Simulation summary

* gas-phase reaction InH2Me → InH2 + Me: a collision-limit estimate on CCSD(T)//PBE0-D3(BJ) (remark: not checked against measurements) log10 of an upper bound on the high-pressure rate constant in s⁻¹ at 200 °C -12.3, log10 of an upper bound on the high-pressure rate constant in s⁻¹ at 300 °C -7.1, log10 of an upper bound on the high-pressure rate constant in s⁻¹ at 400 °C -3.5
* perovskite-type BaTiO3 in which gallium replaces 1 of the titanium atoms and fluorine replaces 1 of the oxygen atoms in 8 formula units, lowest-energy configuration found, relaxed to zero stress, space group Cm: r2SCAN+rVV10 (remark: not checked against measurements) CN_eff(Ti) 5.2, maximum deviation of titanium from its ideal crystallographic position 0.23 Å, mean Ga–X distance (X = bonded atom) 2.010 Å, shortest Ga–ligand distance 1.972 Å, CN_eff(Ga) 5.8, maximum deviation of gallium from its ideal crystallographic position 0.08 Å